According to transition-state theory on rev-vdW-DF2//r2SCAN+rVV10, trichloro(cyclopentadienyl)hafnium adsorbed on a full inhibitor layer of acetylacetone (enol) (bound by Hacac → C5H7O2* + ½ H2; 2.7 per nm²) on W(110) (clean surface) (10 Pa gas pressure, 1.48 nm² cell) (remark: not checked against measurements; with estimated vibrations) has a log10(equilibrium coverage) of the molecularly adsorbed species at 250 °C, as a fraction of sites and with reactions neglected of -10.2.

At the LAK on r2SCAN geometries level, an O atom (of a hydroxyl; neighbours In at 2.13 Å (which has 5 O), In at 2.14 Å (6 O); H at 0.965 Å; 0.96 Å from the defect) at interstitial H (charge +1; as a hydroxyl; nearest metals In at 2.6 Å, In at 2.7 Å, Zn at 3.0 Å, Zn at 3.6 Å and Zn at 3.8 Å) in a-InGaZnO4 (low density, 4.75 g/cc) (remark: such values missed their lab check; a learned potential made the glass) shows a ¹⁷O quadrupole coupling C_Q (eQV_zz/h) of -7.03 MHz and an asymmetry parameter of the nuclear quadrupole interaction of 0.78.

At the scalar-relativistic r2SCAN level, the F + Cu system (two neutral atoms in free space) (lowest potential curve found, separated-atom asymptote set to zero) (remark: not checked against measurements) shows an interaction potential at an internuclear distance of 1 Å of 29.17 eV, an interaction potential at an internuclear distance of 1.1 Å of 14.64 eV, an interaction potential at an internuclear distance of 1.2 Å of 5.938 eV, an interaction potential at an internuclear distance of 1.3 Å of 0.885 eV, an interaction potential at an internuclear distance of 1.4 Å of -1.935 eV and an interaction potential at an internuclear distance of 1.5 Å of -3.411 eV.

According to transition-state theory on optB88-vdW//r2SCAN+rVV10, the reaction O-[C6H11]* + HfCl4 → O-HfCl3* + [C6H11]Cl at a full inhibitor layer of 3-hexyne (bound by hexyne + H* → C6H11*; 2.5 per nm²), less one molecule per cell, on OH-terminated amorphous HfO2 (6.7 OH nm⁻²) (10 Pa gas pressure, 1.19 nm² cell) (remark: not checked against measurements; one patch of a glass that a learned potential made; with estimated vibrations) has a log10[k(250 °C)/s⁻¹] for the adsorbed precursor state reacting of -2.9.

According to r2SCAN on HSE06 geometries, Cu_C in diamond (carbon) (charge -1, spin 1, about C2v symmetry, nucleus: Cu with 8 C at 1.76 to 2.49 Å, part of the defect and with the most spin) has an atomic spin population (Voronoi partitioning) of 0.582 electrons.

According to DFT-LDA, a bilayer of MoSSe (Se-Mo-S from the bottom) on WSe2 sliding from AbA BcB to AbA CaC stacking (atomic planes listed from the bottom, A/B/C for anions, layers strained to share one in-plane unit cell) (remark: not checked against measurements) has a peak interlayer shear stress (out of AbA BcB stacking) of 564 MPa.

At the HSE06 + transition-state theory with r2SCAN prefactors level, H at an interstitial site in a-In2O3 (simulation cell of 180 atoms, sample ID 4) (remark: a learned potential made the glass; the activation energy is too high, to judge by measurements) shows an Arrhenius E_a of defect diffusivity D, charge +1, 100–400 °C of 1.31 eV and an Arrhenius pre-exponential of the diffusivity as log10(D_0 in cm²/s), q = +1, T = 100–400 °C of -1.0.

At the r2SCAN+rVV10 level, one adsorbed Ti atom on the bare (10-10) surface of GaN (remark: the adatom is metastable, as it's lower once it enters or rearranges the surface) shows a shortest distance to an N atom at the most stable adsorption site of 1.92 Å, a vertical distance above the outermost atom of the clean surface, at the minimum-energy site of 1.30 Å, a QTAIM (Bader) charge at the minimum-energy site of 1.28 e and a magnitude of the adatom's Hirshfeld magnetic moment (spin only) at the lowest-energy site of 1.04 μ_B.

At the HSE level, Cl_O in a-Al2O3 between molybdenum electrodes with (110) surfaces (site in the amorphous Al2O3 film with 3 Al bonds, 9.0 Å from the electrode's outermost plane at interface 2, 8.9×10¹³ cm⁻²) (remark: one site in one model; the defect moves or rebonds away from this site; includes a wider rearrangement of the stack; a lone defect's would differ; not checked against measurements) shows an E_form (E_F = electrode Fermi level, μ referenced to molecular Cl2 and O2) of 3.58 eV.

According to RPBE + defect scattering theory, P_i in cubic Mo (molybdenum) (Im-3m, No. 229) has a residual resistivity increase per at.% of defects, dilute limit of 10.9 μΩ cm per at.%.

According to B2GP-PLYP-D3(BJ)//ωB97X-D3(BJ), the gas-phase ion-pair formation e⁻ + Ta(iPr)Cl4 → TaCl4⁻ + iPr⁺ + e⁻ (remark: not checked against measurements; a ground state's spin is unsure) has a 0 K thermochemical limit for the reaction of 7.81 eV.

At the r2SCAN-D4//PBE0-D3(BJ) level, the gas-phase reaction Fe(C6H6)(cod) → Fe(C6H6) + cod (cod: 1,5-cyclooctadiene) (remark: not checked against measurements; the functionals disagree widely) shows a bond dissociation energy at 298 K (as an enthalpy) of 264.8 kJ/mol.

At the HSE06 on r2SCAN geometries level, an H atom (neighbours Ga at 1.59 Å (which has 3 O), In at 2.21 Å (5 O); nearest O at 2.54 and 2.57 Å) at interstitial H (charge -1; as H on metal; nearest metals Ga at 1.6 Å, In at 2.2 Å, Zn at 2.5 Å, In at 3.4 Å and Ga at 3.5 Å) in a-InGaZnO (In:Ga:Zn = 1:1:4) (remark: such values missed their lab check, which had only other elements; a learned potential made the glass; usually not the lowest form at this charge; includes a lasting rearrangement of the glass) shows a ²H NMR quadrupolar coupling parameter C_Q of 0.079 MHz and an asymmetry parameter of the nuclear quadrupole interaction of 0.07.

According to ωB97X-D3(BJ), the gas-phase TS for HfI4 + SiH(OSiH3)3 → Hf(Si(OSiH3)3)I3 + HI (singlet path; second reactant: a molecular model of a hydride; surface modeled: silica) (remark: another of the model's groups binds in the highest saddle, which may lie too low) has an imaginary-mode wavenumber (magnitude) of 448 cm⁻¹, a length of the additional Hf-O bond between the two reactants of 2.24 Å, a Mayer bond order (MBO) of the additional Hf–O bond linking the reactants of 0.37 and a Hirshfeld partial charge summed over the first reactant's atoms of 0.07 e.

At the r2SCAN on r2SCAN+rVV10 geometries level, the adsorbed product of the step Si-H* + Ir(acac)3 → Si-Ir(acac)2* + Hacac on hydrogen-passivated Si(100)-2×1 surface with a single H on every dimer atom (adsorbed at an areal density of 0.85/nm²) (remark: the product may have lower forms) shows a ΔE_vac relative to the adsorbate-free surface of -1.02 eV.

At the RPBE on r2SCAN geometries level, Ag migration by the interstitial mechanism in Ti (P63/mmc) (remark: the same calculation in r2SCAN missed its lab check) shows an energy of the highest transition state relative to the substitutional impurity of 3.14 eV.